Computed values

Crystal; Space group; System; Method; Theoretical Eg (direct) [eV]
CdHgBe2S4 (11-20) surface; P3m1, #156; 5.6 Å thin film; PBE0@PBE; 3.760